[PBEsol ΔSCF on r2SCAN+rVV10 geometries] hydroxylated (-111) surface of monoclinic HfO2 with 2.3 terminal and 2.3 bridging OH groups per nm², Cl atom (bonded to Ge, and to Hf of the surface) of intact adsorbed GeCl4, coverage 0.76 per nm² (remark: not checked against measurements; at best metastable, as a reacted form is lower): chemical shift ΔEb of the chlorine 2p3/2 binding energy relative to chlorine bonded to germanium in GeCl4 vapour = -2.73 eV